Simulation summary

r2SCAN on HSE06 geometries run on α-quartz GeO2, P at the Ge position paired with Y at the Ge position, charge +1, spin 1/2, about C1 symmetry, nucleus: Ge with 4 O at 1.74 Å, 3.68 Å from the atom with the most spin (remark: a lower, rearranged state exists) finished: ⁷³Ge quadrupolar coupling constant = 10.6 MHz, ∫(ρ↑ − ρ↓) dV over the atom's Voronoi cell = 0.000 electrons
DD-PBE0 on HSE06 geometries run on α-Al2O3 (space group R-3c), Ge on Al's site next to Hf on Al's site, charge +1, spin 1/2, about C3 symmetry, nucleus: Ge with 3 O at 1.83 Å, part of the defect and with the most spin (remark: this charge is never the stable one) finished: ⁷³Ge quadrupolar coupling constant = 16.5 MHz, ∫(ρ↑ − ρ↓) dV over the atom's Voronoi cell = 0.408 electrons
PBEsol on HSE06 geometries run on wurtzite AlN (space group No. 186), Ca at the Al position paired with Ge at the Al position, charge +1, spin 1/2, about C1 symmetry, nucleus: Ge with 4 N at 1.81 to 1.88 Å, part of the defect, 5.25 Å from the atom with the most spin finished: ⁷³Ge quadrupolar coupling constant = 17.9 MHz, ∫(ρ↑ − ρ↓) dV over the atom's Voronoi cell = 0.000 electrons
HSE run on monoclinic ZrO2, Ge at the Zr position paired with Ta at the Zr position, charge 0, spin 1/2, about C1 symmetry, nucleus: Ge with 3 O at 1.84 to 1.86 Å, part of the defect and with the most spin (remark: this charge is never the stable one) finished: ⁷³Ge quadrupolar coupling constant = 31.0 MHz, EFG asymmetry parameter η = 0.48, ∫(ρ↑ − ρ↓) dV over the atom's Voronoi cell = 0.488 electrons, integrated s spin density inside the atomic PAW sphere = 0.296 electrons, p-orbital spin population in the atom's PAW sphere = 0.142 electrons, Nd↑ − Nd↓ in the atom's PAW sphere = -0.001 electrons
r2SCAN on HSE06 geometries run on monoclinic Ga2O3, Ge at the Ga position paired with N at the O position, charge +1, spin 1/2, on the Ga site with 4 O at a mean 1.84 Å and the O site with 3 Ga at a mean 1.87 Å, about C1 symmetry, nucleus: Ge with 3 O at 1.76 to 1.77 Å and 1 N at 1.83 Å, part of the defect, 1.83 Å from the atom with the most spin finished: ⁷³Ge quadrupolar coupling constant = -21.1 MHz, ∫(ρ↑ − ρ↓) dV over the atom's Voronoi cell = -0.003 electrons
r2SCAN on HSE06 geometries run on cubic Y2O3 (space group No. 206), Ge at the Y position paired with an O interstitial, charge 0, spin 1/2, on the Y site with 6 O at a mean 2.28 Å, about C1 symmetry, nucleus: Ge with 4 O at 1.75 to 1.81 Å, part of the defect, 3.83 Å from the atom with the most spin (remark: this charge is never the stable one) finished: ⁷³Ge quadrupolar coupling constant = 28.9 MHz, ∫(ρ↑ − ρ↓) dV over the atom's Voronoi cell = 0.011 electrons
r2SCAN on HSE06 geometries run on C (space group No. 227), substitutional Ge paired with a C vacancy, charge +1, spin 1/2, about C2h symmetry, nucleus: Ge with 6 C at 2.02 to 2.04 Å, part of the defect, 2.02 Å from the atom with the most spin (remark: the sign means little, as η is near 1) finished: ⁷³Ge quadrupolar coupling constant = 16.0 MHz